Task: estimate the r2SCAN+rVV10 result for the reaction O-H* + MoO2Cl2 → O-MoO2Cl* + HCl (first ligand exchange) on hydroxylated monoclinic ZrO2(-111), with 2.3 terminal OH, 2.3 bridging OH and 2.3 H2O per nm² (1.33 nm² cell) (remark: other bonds change too).
Answer: newly formed Mo–O bond distance in the final state 1.80 Å

Task: estimate the r2SCAN+rVV10//rev-vdW-DF2 result for the reaction AlH(N(CH3)2)2* → Al(N(CH3)2)2* + H* on Al-terminated NiAl(100) (remark: this method puts whole depositions too far uphill).
Answer: energy of reaction with all species adsorbed separately 0.05 eV

Task: estimate the ωB97X-D3(BJ) result for the transition state of the gas-phase protolysis TiCpCl3 + HCOOH → Ti(HCOO)Cl3 + CpH (reaction path with spin multiplicity 1).
Answer: Ti-C distance (breaking bond) 2.37 Å, Mayer bond order of the scissile titanium–carbon bond 0.92, H-O distance (breaking bond) 1.26 Å, Mayer bond order of the scissile hydrogen–oxygen bond 0.43, Ti-O distance (forming bond) 1.97 Å and MBO of the forming Ti–O bond 0.58

Task: estimate the DFT-HSE06 result for the point defect Li_Ge in α-quartz GeO₂ (P3₁21, No. 152) (remark: the host's gap may be too narrow).
Answer: transition level ε(2+/+) measured from the VBM 2.22 eV, transition level ε(2+/+) measured down from the CBM 3.36 eV, transition level ε(-/2-) measured from the VBM 3.89 eV, transition level ε(-/2-) measured down from the CBM 1.69 eV, transition level ε(2-/3-) measured from the VBM 4.70 eV and transition level ε(2-/3-) measured down from the CBM 0.89 eV

Q: What does DFT-r2SCAN give for polar orthorhombic (Pca21) Hf0.5Zr0.5O2 with Ce on 6.25% of the cation sites ((001) film at +3% biaxial strain, one quasi-random Hf15Zr15Ce2O64 cell, uniform polarization reversal with oxygen crossing the cation planes, through Pbcm) (remark: not checked against measurements)?
A: The ferroelectric switching barrier is 182.8 meV per formula unit, the reaction energy of polarization switching, E_final − E_initial, without dopant rearrangement is 0.3 meV per formula unit and the P_sp (half the switching charge along c) is 78.2 μC/cm².

Task: estimate the rev-vdW-DF2 result for NO adsorbed on Si-terminated NiSi2(111) precovered with 15.6 Si per nm² (1.15 nm² cell) (remark: this method missed its lab check on clean surfaces; the surface itself rearranges).
Answer: energy of adsorption (negative = exothermic) -1.66 eV and adsorption energy penalty vs. the clean surface (positive = weaker binding) -0.03 eV

Q: What does r2SCAN+rVV10 give for the reaction (O)2SiHCl* + H2O → (O)2SiH(OH)* + HCl (co-reactant's ligand exchange; following O-H* + SiHCl3 → O-SiHCl2* + HCl and then O-H* + O-SiHCl2* → (O)2SiHCl* + HCl; the grafted Si is bonded to two O of the surface) on OH-terminated amorphous SiO₂ (4.1 OH nm⁻²) (computational cell spanning 1.45 nm^2) (remark: one patch of a glass that a learned potential made)?
A: The difference in surface-normal dipole per cell, reacted surface without any gaseous product minus the step's starting surface (positive towards the vacuum) is 0.05 e Å.

Q: What does DFT-r2SCAN give for an O atom (bonded to 4 Zn at 1.93 to 2.04 Å) in In-Zn-O in the amorphous phase (In:Zn at. ratio 1:5) (quenched structure 4, no defects) (remark: such values missed their lab check; a learned potential made the glass)?
A: The ¹⁷O quadrupole coupling constant (C_Q) is -2.31 MHz and the quadrupolar asymmetry parameter η_Q is 0.56.